Calculations on PdTi₂N (R3m) with RPA@r²SCAN yield a heat of formation of -1.13 eV/atom.
With DFT-LDA, we obtain for BiNaK₂ (P6₃/mmc) (remark: doubtful: it includes the strain energy of another functional's geometry) a heat of formation of -0.44 eV/atom.
Calculations on Mg2CdZnO4 (Pmmm) with r2SCAN meta-GGA yield a crystal density of 5.732 g/cm^3, a mean distance to the closest neighbouring atom of 2.132 Å, a lattice parameter a of 3.071 Å, a unit-cell edge length b of 4.414 Å, a c-axis lattice parameter of 6.207 Å and an avg. NN distance at the Cd site (4 neighbors) of 2.248 Å.
Calculations on In₅N₄P (R3m) (20 GPa) with r²SCAN+SOC yield a volume per atom of 15.2 Å^3/atom.
With r²SCAN+D3(BJ), we obtain for Pt₂NbTaS₆Se₂ (Cm) (biaxially strained by -3% in the (001) plane) (remark: without LO-TO splitting) a highest-frequency Γ mode without LO–TO splitting of 415 1/cm.
With r2SCAN meta-GGA, we obtain for Ga₂PSb (Pmn2₁) a heat of formation of -0.30 eV/atom.
With r2SCAN meta-GGA, we obtain for NbZrSb (I4/mmm) a N(E) within ~0.2 eV of E_F of 0.537 states/eV per atom.
Calculations on Zn3Al2S5Se (R3) (-1.5% biaxial strain in the (0001) plane) with r2SCAN meta-GGA yield a low-frequency dielectric constant of 8.0.
With DFT (PBEsol), we obtain for Al₄ZnCdO₈ (F4̄3m) an electron band mass of 0.32 m_e.
With DSH, we obtain for FeOsC8O8 (C2/m) a calculated band gap of 4.68 eV.
Calculations on InMoHfN (P3̄m1) with DFT (PBEsol) yield a N(E) within ~0.2 eV of E_F of 0.597 states/eV per atom, a VRH shear modulus G of 67.39 GPa, a Hill-averaged Young's modulus of 178.2 GPa, a c11 of 232.9 GPa, a c12 of 143.9 GPa and a c13 of 120.0 GPa.
With r²SCAN+rVV10, we obtain for Ni₃Co₃Nb₂ (C222) a heat of formation of -0.13 eV/atom.
With r²SCAN-L, we obtain for VMnIrPt (Pmmm) (remark: doubtful) a volume per atom of 14.0 Å^3/atom.
Calculations on B2 AlPd (+3.38% [110]/[001] shear strain) with DFT (PBEsol) (remark: without LO-TO splitting) yield a highest-frequency Γ mode without LO–TO splitting of 261 1/cm.
Calculations on Sn₄PdCo₂ (R3̄m) with MACE-MPA-0 (machine-learned potential) yield a volume per atom of 19.4 Å^3/atom.
With vdW-DF3-opt1, we obtain for ZnAu₂ (C2/m) a volume per atom of 16.1 Å^3/atom.
With r2SCAN meta-GGA, we obtain for Al₂B₃P₅ (Imm2) a crystal density of 2.701 g/cm^3, a mean distance to the closest neighbouring atom of 2.048 Å, a lattice parameter a of 3.430 Å, a unit-cell edge length b of 17.75 Å, a c-axis lattice parameter of 4.873 Å and an avg. NN distance at the Al site (4 neighbors) of 2.314 Å.
Calculations on La₄GePTe₂ (P2/m) with r²SCAN+D3(BJ)+SOC yield a volume per atom of 31.4 Å^3/atom.
Calculations on Y₄MgCaO₈ (Amm2) with vdW-DF-cx yield an electron band mass of 0.89 m_e.
With PET-OMat-S+D3(BJ) (machine-learned potential), we obtain for ZnCu₂ICl₃ (Cm) an energy of mixing ΔE_mix (reference states: Cu₂ZnI₄ and Cu₂ZnCl₄, both in space group P4̄2m) of 8.729 meV atom⁻¹.
With r2SCAN meta-GGA, we obtain for HgCd₃SeTe₃ (Pmm2) a heat of formation of -0.51 eV/atom.
Calculations on AlSbF₆ (C2/m) with DFT (PBEsol) yield a crystal density of 3.640 g/cm^3, a mean distance to the closest neighbouring atom of 1.866 Å, a lattice parameter a of 9.453 Å, a unit-cell edge length b of 5.661 Å, a c-axis lattice parameter of 5.475 Å and a conventional unit cell angle β of 125.1 deg.
Calculations on tricopper diphosphide (P4̄m2) with r2SCAN meta-GGA yield a heat of formation of 0.05 eV/atom.
Calculations on PbSrLi₂As₂ (P3̄m1) with HSE06 hybrid DFT yield a calculated band gap of 0.74 eV.
With DFT (PBEsol), we obtain for SnCa₂Te₃ (P3̄m1) (remark: doubtful) an average high-frequency dielectric constant of 10.49 and an orientationally averaged refractive index in the long-wavelength limit of 3.238.
With DFT (PBEsol), we obtain for ZrIrGe (P-6m2) a c13 of 107.5 GPa, a c33 of 263.1 GPa, a c44 of 81.65 GPa, an isotropically averaged Drude plasma energy of 5.017 eV, an ω_p (basal plane) of 4.103 eV and an intraband plasma frequency ω_p (E ∥ c) of 6.469 eV.
Calculations on AgBS₂ (I4̄2d) with DFT (PBEsol) yield a volume per atom of 15.7 Å^3/atom.
Calculations on PbSnCd₂Ge₂P₂As₂ (P1) with rVV10 yield a N(E) within ~0.2 eV of E_F of 0.118 states/eV per atom.
With BLYP+U, we obtain for plutonium(III) chloride (P6₃/m) (biaxially strained by +4.5% in the (0001) plane) a maximum site-projected spin moment of 5.122 μB.
Calculations on 2H-CuScO₂ (P6₃/mmc) (+2.25% [0001]/[112̄0] shear strain) with rigid-ion Morse (force field) yield a strain energy of -0.186 meV atom⁻¹ and a shear stress σ_s of -0.205 GPa.
With OFR2, we obtain for Al₃PdHf₂ (R3̄m) a N(E) within ~0.2 eV of E_F of 0.823 states/eV per atom.
Measurements on CdF2 (Fm-3m) find a refractive index of 1.56 (C1 (fluorite), at 589 nm). With G0W0+BSE, we obtain for fluorite cadmium difluoride an E_b (lowest direct exciton) of 0.702 eV and a RI at 589 nm (incl. excitons) of 1.628.